Crystal	Symmetry	Case	Theory	Remark	Hafnium-177 hyperfine interaction tensor eigenvalue closest to zero [MHz]	Intermediate-magnitude principal value of the ¹⁷⁷Hf hyperfine tensor [MHz]	¹⁷⁷Hf A-tensor eigenvalue of largest magnitude [MHz]
monoclinic HfO2	P21/c	S on O's site next to Sr on Hf's site, charge -1, spin 1/2, on the O site with 3 Hf at a mean 2.08 Å, about C1 symmetry, nucleus: Hf with 7 O at 2.06 to 2.25 Å and 1 S at 2.73 Å, 2.73 Å from the atom with the most spin	HSE06	this charge is never the stable one; the isotropic part lacks core polarization	-10.7	-11.3	-11.9